r2SCAN meta-GGA gives a (0001) slab of hexagonal KNi$_{2}$Ga$_{9}$ (P6/mmm) (spin polarisation off) a surface energy γ of 0.74 J/m².
r2SCAN+U predicts that Cu2Mg(PO4)2 (P21/c) has an atomic volume of 12.0 Å^3/atom.
r2SCAN meta-GGA predicts that YFeCo (Imma) has an atomic volume of 16.1 Å^3/atom.
HSE06 hybrid DFT gives orthorhombic TaSbO$_{4}$ (Pnna) a formation energy per atom of -2.27 eV/atom.
r2SCAN meta-GGA predicts that a (11$\bar{2}$) slab of monoclinic La$_{3}$Re$_{2}$O$_{10}$ (C2/m) has a surface energy γ of 0.89 J/m².
perturbation theory (r2SCAN) gives tetragonal ZnIn$_{2}$SnP$_{4}$ (I$\bar{4}$) (temperature: 600, bands: hse06, carriers: electrons, doping: 19) a clamped-ion permittivity ε$_{∞}$ used for AMSET transport calculations of 10.1.
optB86b-vdW gives rhombohedral Sr$_{2}$PtCu (R3m) a formation energy per atom of -0.48 eV/atom.
r2SCAN+rVV10 gives hexagonal CaRh$_{6}$Sn$_{4}$ (P$\bar{6}$m2) an atomic volume of 18.0 Å^3/atom.
AMSET without the carriers' screening of phonons (r2SCAN's bands fitted to HSE06's, with spin-orbit coupling) gives orthorhombic Hf$_{2}$ZrN$_{4}$ (Cmcm) a POP share of the total electron scattering rate at 600 K (pure crystal) of 97 %, an n-type power factor anisotropy at 600 K (AMSET, best-axis peak over worst-axis value at the same doping) of 2.3, a peak n-type thermoelectric power factor S²σ at 600 K along the most favorable axis, from AMSET of 10.6 μW/(cm K²), an AMSET n-type conductivity at 600 K for n = 10¹⁹ cm⁻³ of 42 S/cm and a μ$_{n}$ from AMSET at 600 K and 10¹⁹ electrons/cm³ of 27 cm2/V·s.
In the lab, GeSe2 (amorphous) shows an optical gap of 2.2 eV (optical absorption). r2SCAN+rVV10 predicts that cristobalite-like GeSe$_{2}$ (I$\bar{4}$2d) has a computed electronic band gap of 1.80 eV.
r2SCAN+U with the gap of HSE06, with independent particles gives pyrochlore Lu2V2O7 (Fd-3m) an optical constant k of the film at 248 nm of 0.72 and a film n at 248 nm of 2.63.
HSE06 hybrid DFT gives orthorhombic HfMoN$_{2}$ (Pnma) an atomic volume of 10.7 Å^3/atom.